Simulation summary

[rVV10] orthorhombic InAlS3 (indium aluminum sulfide) (space group Cmc21) (remark: doubtful): hole conductivity effective mass (directional harmonic mean) = 0.865 mₑ
[HSEsol] monoclinic intermetallic BaAg7Zn5 (space group Cm), Au replacing Ag (Au(Ag)) (next to 6 Ag, 2 Ba and 4 Zn), 1 of 14 replaced: DOS within ~0.4 eV of EF = 0.319 states/eV per atom
[MN12-SX] cubic perovskite SrSiO3: computed maximum bandgap in the neighbourhood of the Fermi energy = 5.493 eV, computed HOMO-LUMO energy gap ΔEHL = 5.493 eV
[r2SCAN] tetragonal ZnIn2SnAs4 (zinc indium tin arsenide) (space group I-42m), Cd replacing Zn (Cd(Zn)), 1 of 4 replaced: unit-cell edge length a = 6.025 Å, lattice constant c = 12.02 Å, mean distance between the dopant and its 4 nearest neighbours = 2.628 Å, relative change in mean atomic volume = 1.445 %
[r2SCAN] monoclinic intermetallic PtCu5 (space group Cm), neutral Cu vacancy (V(Cu)) (site 3 of 5), periodic cell with 36 atoms: average outward displacement of the defect's nearest neighbors = -0.021 Å, maximum host-atom displacement = 0.066 Å
[rev-vdW-DF2] rhombohedral Sn2TaSe6 (tin tantalum selenide) (space group R-3): DOS within ~0.4 eV of EF = 0.418 states/eV per atom
[rev-vdW-DF2] rhombohedral Sb4Se3 (space group R-3m), neutral native Sb interstitial (Sb(i)), periodic cell with 28 atoms: computed HOMO-LUMO energy gap ΔEHL = 0.000 eV
[HSE06] hexagonal HfIr6Si4 (hafnium iridium silicide) (space group P-6m2), neutral Ir vacancy (V(Ir)) (12-fold site), 33-atom simulation cell, with respect to the elemental phases (remark: doubtful: it includes the strain energy of another functional's geometry): E_f = 1.97 eV
[LDA] orthorhombic intermetallic CoCuAgAl2 (space group Cmcm) (remark: doubtful: it includes the strain energy of another functional's geometry): mixing energy relative to CoCu2Al2 and CoAg2Al2 in the I4/mmm structure = 27.77 meV/atom
[optPBE-vdW] In5P2Sb3 (space group Cm), Sn substituting for In (site 3 of 5), 1 in 15 (remark: doubtful): substitutional energy = 0.66 eV
[HSE06] Sn3Br2I4 (space group P-3m1), neutral I vacancy (site 2 of 2), 36-atom cell: computed maximum bandgap in the neighbourhood of the Fermi energy = 0.618 eV, computed HOMO-LUMO energy gap ΔEHL = 0.419 eV, M_tot per cell = 1 μB, maximum spin magnetic moment on a single atom = 0.124 μB
[r²SCAN+SOC] rhombohedral intermetallic Pd8AuSn6 (space group R-3), neutral native Pd interstitial (Pd(i)), 30-atom simulation cell, with respect to the elemental phases (remark: doubtful: it includes the strain energy of another functional's geometry): E_f = -0.73 eV
[N12] Sc3Rh2In4 (space group P-6), Ga substituting for In (12-fold site), 1 in 12: DOS within ~0.4 eV of EF = 0.559 states/eV per atom
[r²SCAN+rVV10] α-NiMoO4 (space group C2/m): ΔEf = -1.86 eV/atom [experiment: formation enthalpy -251.3 kcal/mol, or -1.816 eV/atom (298 K)]
[v2-sregTM] monoclinic intermetallic Ru5Al6 (space group C2/m): DOS within ~0.4 eV of EF = 0.713 states/eV per atom
[HSE06] hexagonal Sc2As (scandium arsenide) (space group P-62m): computed VBM–CBM gap = 0.00 eV